Computed values

S solute at the Σ9(114)[1-10] STGB in fcc Ir (preferred interstitial site, areal solute density 1/1.25 nm⁻²) was studied in r2SCAN (remark: this method missed its lab check), where its segregation energy relative to a substitutional site in bulk Ir (negative = favorable segregation) equals -1.72 eV.